First-principles data

* O dangling bond (backed by one Si) with added F near the interface of SiO2 on the polar faces of 4H-SiC, 3.3 Å into the amorphous SiO2 from interface 1, the Si face, (0001), of 4H-SiC against SiO2: HSE06 hybrid DFT (remark: one site in one model; the passivant doesn't stay bonded at the defect; the defect moves or rebonds away from this site; its depth differs with its charge) total spin magnetic moment (q = -2) 0.00 Bohr magnetons, shortest bond distance from the F atom, to a neighbouring Si, charge state -2 1.574 Å, IAO atomic charge of F for the defect in charge state -2 -0.51 e
* N-vacancy defect near the interface between Al2O3 and Al0.25Ga0.75N(0001), 3.5 Å into the Al0.25Ga0.75N from interface 2, the N face, (000-1), of Al0.25Ga0.75N against Al2O3, at a site bonded to 4 Ga: HSE06 hybrid DFT (remark: one site in one model) total spin magnetic moment (q = +3) 0.00 Bohr magnetons, nearest Ga–Ga spacing across the vacancy for q = +3 3.61 Å
* V_Ge near the GeO2/Ge(001) interface, 5.1 Å into the Ge from interface 1, at a site bonded to 4 Ge: HSE06 hybrid DFT (remark: one site in one model) total spin magnetic moment (q = -4) 0.00 Bohr magnetons, nearest Ge–Ge spacing across the vacancy for q = -4 2.96 Å
* C on Ga's site with added H near the interface of Al2O3 on GaN(0001), 1.3 Å into the GaN from interface 1, the Ga face, (0001), of GaN against Al2O3: HSE06 hybrid DFT (remark: one site in one model; the passivant doesn't stay bonded at the defect) total spin magnetic moment (q = -2) 0.00 Bohr magnetons
* Ga vacancy near the SiO2 interface on both polar faces of Al0.25Ga0.75N, 3.2 Å into the Al0.25Ga0.75N from interface 1, the metal face, (0001), of Al0.25Ga0.75N against SiO2, at a site bonded to 4 N: HSE06 hybrid DFT (remark: one site in one model) total spin magnetic moment (q = -1) 2 Bohr magnetons, nearest N–N spacing across the vacancy for q = -1 3.50 Å, largest Hirshfeld-projected spin on any one atom, an N atom, charge state -1 0.79 Bohr magnetons
* scandium substituting for aluminum near the interface of amorphous Al2O3 on amorphous InGa3Zn2O8, 0.1 Å into the amorphous InGa3Zn2O8 from interface 1, at a site bonded to 5 O: HSE06 hybrid DFT (remark: one site in one model) total spin magnetic moment (q = 0) 0.00 Bohr magnetons, shortest bond distance from the Sc atom, to a neighbouring O, charge state 0 1.945 Å, IAO atomic charge of Sc for the defect in charge state 0 1.38 e
* OH on Sb's site in free-standing monolayer antimonene (buckled honeycomb): HSE06 hybrid DFT (remark: such sites, shapes and spins missed their lab check) N_↑ − N_↓ (q = +1) 1 Bohr magnetons, N_↑ − N_↓ (q = 0) 0.0 Bohr magnetons, N_↑ − N_↓ (q = -1) 1 Bohr magnetons
* V_S–2F complex near the a-HfO2/monolayer WS2 interface, 1.5 Å into the monolayer WS2 from interface 1: HSE06+D3(BJ) (remark: one site in one model) total spin magnetic moment (q = +2) 0.00 Bohr magnetons